According to PBEsol on HSE06 geometries, an As_O center in zincite (zinc(II) oxide) (charge +1, spin 1, about C1 symmetry, nucleus: Zn with 3 O at 1.93 to 1.94 Å and 1 As at 2.47 Å, 2.47 Å from the atom with the most spin) (remark: the isotropic part lacks core polarization) has a ⁶⁷Zn isotropic hyperfine interaction A_iso of -5.53 MHz and an axial component (A∥ − A_iso)/2 of the ⁶⁷Zn hyperfine tensor of 4.08 MHz.